| Formula | Symmetry | Method | Result | experiment |
|---|---|---|---|---|
| Bi₃La₄Se | P2/c, No. 13 | r2SCAN+rVV10 | crystal density 7.63 g/cm³; formation energy ΔEcp relative to the most competing phases 15 meV per atom; cohesive energy 4.94 eV per atom; density of states at the Fermi energy 0.33 per eV per atom | - |
| ordered ZnSe₀.₂S₀.₈ | I4̄m2, No. 119 | DFT (r2SCAN) | shear elastic modulus 34 GPa; tensile modulus 90 GPa | - |
| cobaltous thiocyanate | C2/m, No. 12 | r2SCAN+U+rVV10 | crystal density 2.52 g/cm³ | density 1.955 g/cm³ |
| stannite-type ZnCu₂SiTe₄ | - | DFT (r2SCAN) | crystal density 5.71 g/cm³; formation energy ΔEcp relative to the most competing phases 12 meV per atom; cohesive energy 3.11 eV per atom | density 5.77 g/cm³ (stannite, 300 K, X-ray) |